LC-ωPBE-D3(BJ)/SMD//B3LYP-D4 gives the aqueous cleavage of the Si-N bond of Si(NH2)3-NHSi(OH)3 (a cluster model of silicon nitride) by F⁻ (3 further explicit waters, etchant at 1 mol/L, associative path) (remark: this method missed its lab check) a Gibbs free energy change from the separated reactants to the fourth intermediate (an adduct) at 25 °C of 26.5 kJ mol⁻¹, a G_rel of the 5th TS (Si-N bond scission, T = 25 °C, referenced to separated reactants) of 38.4 kJ mol⁻¹ and a ΔG(separated reactants → product complex) at 25 °C of -26.2 kJ mol⁻¹.

optB88-vdW//r2SCAN+rVV10 gives the reaction Hf(NEtMe)4 → C12H31HfN4* + H* (by C-H scission; Hf(NEtMe)4 = tetrakis(ethylmethylamido)hafnium) at a full inhibitor layer of 3-hexyne (bound by hexyne → C6H9* + ½ H2; 2.7 per nm²) on bare Cu(111) slab (1.48 nm² cell) (remark: not checked against measurements; a product has no bond to the surface, and might desorb; the inhibitors move aside, over an unknown barrier) a final-state energy with products adsorbed, relative to reactants at infinite separation of 0.41 eV.

r²SCAN predicts that an H atom (of a hydroxyl; nearest O at 1.015 and 1.55 Å; its O has Ga at 1.88 Å (which has 4 O), Ga at 2.06 Å (6 O), In at 2.57 Å (6 O)) at interstitial H (charge -1; as a hydroxyl; nearest metals Ga at 2.4 Å, Ga at 2.5 Å, Ga at 2.7 Å, In at 2.8 Å and Ga at 2.9 Å) in amorphous InGaZnO4 (remark: such values missed their lab check, which had only other elements; a learned potential made the glass; it may ionize in a larger cell; metals trap two of the electrons, and in HSE06 such forms are almost never as stable as charge +1) has a nuclear quadrupole coupling constant C_Q of ²H of 0.158 MHz and an EFG asymmetry parameter η of 0.10.

RPBE//rev-vdW-DF2 gives the surface reaction CH3C* + O* ⟶ CH2C* + OH* on the Rh(111) slab a reaction barrier referenced to the separately adsorbed reactants of 1.58 eV.

HSE06 on r2SCAN geometries predicts that an H atom (of a hydroxyl; nearest O at 0.980 and 1.94 Å; its O has In at 2.16 Å (which has 5 O), In at 2.27 Å (6 O)) at interstitial H (charge -1; as a hydroxyl; nearest metals In at 2.7 Å, In at 2.7 Å, In at 2.9 Å, In at 3.0 Å and Ga at 3.0 Å) in amorphous In-Ga-Zn oxide (In:Ga:Zn = 3:1:1) (remark: such values missed their lab check, which had only other elements; a learned potential made the glass; metals trap two of the electrons, and in HSE06 such forms are almost never as stable as charge +1) has a nuclear quadrupole coupling constant C_Q of ²H of 0.252 MHz and an EFG asymmetry parameter η of 0.01.

transition-state theory on r2SCAN+rVV10 gives one CO2 molecule in organosilicate glass (SiCOH) in porous form (methyl:Si = 2:3, cell formula Si27C18O45H54) (at one cell's bottleneck, centred 2.68 Å from the nearest atom of the undisturbed glass, closest contact C to H 2.72 Å) (remark: not checked against measurements; the glass is a bond-switching model; may hold only below about 10^5 Pa; a lower path may be missing; uncertain by an order of magnitude or more; a real film may be far more permeable) a log10 of that cell's dilute-gas permeability in mol/(m s Pa) at 25 °C of -10.9.

rev-vdW-DF2 gives the reaction CHCHCHCC* → CHCHCH* + C2* on Si-terminated CoSi2(111) (remark: not checked against measurements) a reaction energy with each species adsorbed separately of 0.57 eV.

transition-state theory on rev-vdW-DF2//r2SCAN+rVV10 gives the reaction BuSH → SBu* + H* (by S-H scission, opening one of the surface's Si-Ge bonds; BuSH = butanethiol) on Si0.5Ge0.5(100), with OH on each dimer's Si and H on its Ge, on alternate sides of the row (1.22 nm² cell, gas at 10 Pa) (remark: this method missed its lab check on sticking probabilities; one random arrangement of the alloy) an Arrhenius activation energy of the reaction from the adsorbed state at 250 °C of 1.12 eV, a log10 k_fwd (k_fwd in s⁻¹, adsorbed reactant) at 250 °C of 1.3, a log10 of the back-reaction rate constant in s⁻¹ at 250 °C of 1.0 and a log10 of the gross forward rate per site in s⁻¹ at 250 °C, not corrected for the reverse reaction of -6.5.

harmonic transition-state theory on r2SCAN+rVV10//rev-vdW-DF2 predicts that the surface reaction H2O_ad → OH_ad + H_ad on Si-terminated MoSi2(112) (tetragonal phase) in the presence of 14.5 coadsorbed O per nm² (1.24 nm² cell) (remark: the same calculation in rev-vdW-DF2 missed its lab check on clean surfaces' barriers; the surface itself rearranges; the layer rearranges into a lower form than its reference; the layer has a lower arrangement that the search missed; the barrier may be too high, as the path starts above the reactants' lowest state; the layer rearranges into a higher form than its reference, and a lower one may exist; may include a further rebuilding of the surface) has a log10 of the reverse rate coefficient in s⁻¹ per surface site at 300 °C, for unit coverages of the reacting species of -1.3.

PBEsol gives Sc-doped, O-deficient tetragonal HfO2 (P42/nmc) with Sc on 6.25% of cation sites and compensating vacancies on 1.56% of O sites (clamped to the polar phase's (001) plane at -1% biaxial strain, in its own lowest orientation, one quasi-random Hf30Sc2O63 cell) (remark: the same calculation in r2SCAN+rVV10 missed its lab check; functionals disagree widely) a mean static relative permittivity at constant strain of 61.7, an ε_⊥ at constant strain (4-fold axis in-plane) of 91.2, a smallest principal component of the clamped static dielectric tensor of 19.1, an intermediate principal clamped static permittivity ε^S of 69.0 and a highest principal static relative permittivity at constant strain of 96.8.

RPBE//rev-vdW-DF2 gives the formation of Al(N(CH3)2)2* and acac* from (acac)Al(N(CH3)2)2* on IrAl(110) terminated by both Al and Ir atoms (acac: acetylacetonate) (remark: the saddle has no imaginary mode on a rigid slab; the barrier may be too low, as DFT didn't follow the whole path) a transition-state energy relative to the gas-phase reactant of 0.62 eV.

r2SCAN+rVV10 predicts that Ge-doped rutile TiO2 (1 Ge replacing Ti in 8 formula units) ((001) film at +2% biaxial strain, space group P-1) (remark: not checked against measurements) has a strain-induced energy change ΔE from the zero-stress state of 27.3 meV per formula unit and a mean in-plane stress (positive for tension) of 6.6 GPa.

scalar-relativistic PBE0 predicts that a pair of neutral Si and Lu atoms in vacuum (lowest electronic state found, head-on collision, by centre-of-mass energy) (remark: not checked against measurements) has a distance of closest approach at 1000 eV of 0.556 Å and a distance of closest approach at 3000 eV of 0.3872 Å.

r2SCAN+rVV10 predicts that h-BN-like bulk GaN (layers kept flat) with 6.25% of the cations replaced by Zn and 2.08% of the N atoms removed for charge compensation (stress-free, one quasi-random Ga45Zn3N47 cell) has a volume per cation of 22.28 Å³ and a lattice parameter ratio c/a of 1.404.

transition-state theory on optB88-vdW//r2SCAN+rVV10 predicts that MoO2Cl2 adsorbed on a full inhibitor layer of acetic acid (bound by AcOH + NH2* → C2H3O2* + NH3; 4.3 per nm²), less one molecule per cell, on a-Si3N4 slab terminated by NH2 (4.3 nm⁻²) and NH (4.3 nm⁻²) (1.16 nm² cell, gas at 10 Pa) (remark: not checked against measurements; one patch of a glass that a learned potential made; the slab has a lower form; with estimated vibrations) has a log10 of the equilibrium site occupancy (fraction of sites) by the intact molecule at 400 °C, neglecting reactions of -3.9.

r2SCAN on HSE06 geometries predicts that interstitial W in monoclinic HfO2 [P21/c] (charge -3, spin 1/2, about C1 symmetry, nucleus: Hf with 7 O at 2.10 to 2.27 Å and 1 W at 2.57 Å, 2.57 Å from the atom with the most spin) (remark: hardly checked against measurements for such a metal; this charge is never the stable one; the isotropic part lacks core polarization) has a ¹⁷⁷Hf isotropic hyperfine parameter a_iso of 39.7 MHz and a dipolar ¹⁷⁷Hf hyperfine coupling constant T (A∥ = a_iso + 2T) of 6.00 MHz.